DFT results

compound	symmetry	case	functional	remark	result
one Mo atom on free-standing monolayer 1T-SnS2 with two S vacancies, one in each face and as close as they can be	-	where it lands, in a periodic sheet of 46 atoms	HSE06+rVV10 on r2SCAN+rVV10 geometries	-	E_HOMO − E_vac (atom side) -6.29 eV; absolute LUMO level on the vacuum scale, atom side -4.99 eV
gas-phase oxidative addition Ru(CH3)Cp(CO) + SiH4 → RuH(SiH3)(CH3)Cp(CO)	-	-	ωB97X-D3(BJ)	-	q(Ru) (Hirshfeld, reactant 1) 0.32 e; reacting Si-H bond distance in reactant 2 1.48 Å; second-reactant Mayer bond order for the Si–H bond that undergoes reaction 0.96; charge on the silicon centre in the second reactant by Hirshfeld partitioning 0.29 e
InGaZnO₄ (amorphous)	-	O atom (bonded to 2 Ga and 1 Zn; 3.39 Å from the defect) at an O vacancy holding two H (charge +2; as one H on metal and a hydroxyl; the missing O was bonded to 3 In and 1 Zn; nearest metals In at 2.0 Å, In at 2.3 Å, In at 2.4 Å, Zn at 2.4 Å and Zn at 3.0 Å)	r2SCAN meta-GGA	not checked against measurements; a learned potential made the glass; without the cell's charged background, about 0.2 eV higher per unit of positive charge; with the core hole its sign may differ	initial-state contribution to the O 1s binding energy shift from the average over O atoms in the defect-free film -0.33 eV; initial-state chemical shift of the O 1s XPS binding energy from the same atom's defect-free value 0.26 eV
W₃CoB₃	Cmcm	r2SCAN structure, axes a < b < c	r2SCAN meta-GGA	-	(ρ₀λ)_a, constant mean free path 17.1 ×10⁻¹⁶ Ω m²; product of bulk resistivity and electron mean free path for current along b, with constant mean free path 25.1 ×10⁻¹⁶ Ω m²; product of bulk resistivity and electron mean free path for current along c, with constant mean free path 13.2 ×10⁻¹⁶ Ω m²; resistivity scaling figure of merit ρλ (constant-λ approximation, from orientation-averaged σ) 17.2 ×10⁻¹⁶ Ω m²
gas-phase reaction cyclo[C(CCH)CHCHCHCHCH] → cyclo[C(CCH)CHCCHCHCH] + H	-	-	optB88-vdW//PBE0-D3(BJ)	-	ΔHr(T = 298 K) 461.5 kJ/mol
HfZrO4	Pc	vacancy of Zr, polar orthorhombic phase, Hf and Zr in alternate (001) planes, charge -3, spin 1/2, about C1 symmetry, nucleus: Zr with 7 O at 2.01 to 2.28 Å, 2.13 Å from the atom with the most spin	HSE06 hybrid DFT	this charge is never the stable one; the isotropic part lacks core polarization	⁹¹Zr dipolar hyperfine term T (A∥ = a_iso + 2T) -1.23 MHz
Cl-substituted, OH-terminated amorphous Al₂O₃ (rearranged, 5.4 OH nm⁻² replaced)	-	reaction OH(surface) + 1/2 Cl2(g) → Cl(surface) + 1/2 O2(g) + 1/2 H2(g), 1.11 nm² cell	r2SCAN+rVV10	not checked against measurements; a rebuilt layer, which a real surface needn't reach; one patch of a glass that a learned potential made	mean differential reaction energy over the range from zero to this coverage 1.57 eV
a regular Zn-O bond near the interface of amorphous SiO2 on amorphous InGaZnO4 (model 2)	-	0.1 Å into the amorphous SiO2 from interface 1, total charge 0, reaction: Zn-O + HF → Zn-F + H-O	HISS + transition-state theory with a kT/h prefactor	one path at one site in one model; an end point may not be fully relaxed; may include a change elsewhere in the stack; not checked against measurements	log₁₀ of the forward reaction rate (s⁻¹) including zero-point energy at 125 °C 5.5; log₁₀ of the forward reaction rate (s⁻¹) including zero-point energy at 400 °C 8.7; log10(k_rev/s⁻¹) with zero-point energy correction at 125 °C -0.2; log10(k_rev/s⁻¹) with zero-point energy correction at 400 °C 5.4
Li adatom on suspended graphene with a 5-7 tilt grain boundary (misorientation angle 21.8°)	-	-	HSE06+rVV10 on r2SCAN+rVV10 geometries	not checked against measurements	cross-layer diffusion barrier starting at the landing site 3.43 eV
amorphous Al₂O₃/amorphous InGaZn₄O₇ heterostructure	-	In atom (bonded to 6 O at 2.09 to 2.48 Å; 3.6 Å into the amorphous InGaZn4O7 from the interface) in a stack	PBEsol ΔSCF on HSE06 geometries	atoms' shifts narrowly missed their lab check; one small model of the interface	In 3d chemical shift from the average binding energy in the bulk-like region of the amorphous InGaZn₄O₇ 0.04 eV; initial-state component of the indium 3d chemical shift from the mean peak position inside the amorphous InGaZn₄O₇ 0.01 eV; final-state part of the In 3d CLS (vs. a-InGaZn₄O₇ interior mean) 0.03 eV
gaseous AlMe2(dmae)	-	name: (2-dimethylaminoethoxo)dimethylaluminium	B2GP-PLYP-D3(BJ)//ωB97X-D3(BJ)	not checked against measurements	vertical ionisation energy (VIE) 8.56 eV; AIE 7.94 eV
MoO₂F₂ + HCHO → Mo(HCOO)(OH)F₂ (addition, gas phase)	-	-	ωB97X-D3(BJ)	-	relative entropy ΔS of the singlet TS in step 2 of 2 at 298 K and 1 bar (separated reactants as zero) -188.0 J/(mol K); change in zero-point energy from the free reactants to the transition state of step 2 of 2 on the singlet surface 4.1 kJ/mol
Ga₂O₃ (amorphous)	-	O atom (neighbours Ga at 1.78 Å (which has 5 O), Ga at 1.78 Å (4 O)), defect-free, quenched sample 2, 1 eV broadening, energy scale calibrated to ZnO's measured peak	r2SCAN with a full core hole	not checked against measurements; a learned potential made the glass	O K-edge absorption cross section at the 1st of 3 peaks 0.70 Mb; O K-edge absorption cross section at the 2nd of 3 peaks 1.16 Mb; photoabsorption cross-section σ at the 3rd of 3 O K-edge peaks 0.56 Mb
the reaction MoOBr2* → MoBr2* + O* on Mo(110)	-	-	rev-vdW-DF2	this method puts whole depositions too far uphill	ΔEr (each adsorbed species calculated separately) -0.72 eV
the gas-phase ion-pair formation e⁻ + BCl2(NSi2H6) → BCl2⁺ + NSi2H6⁻ + e⁻	-	-	PBE0-D3(BJ)//ωB97X-D3(BJ)	not checked against measurements	thermochemical onset at 0 K 10.25 eV
reaction Ir(acac)* + H* → Ir* + Hacac* on Ir(211)	-	Hacac: acetylacetone (enol), acac: acetylacetonate	RPBE//rev-vdW-DF2	a much lower path may exist; DFT didn't follow the whole path	transition-state energy relative to the separately adsorbed reactants 1.35 eV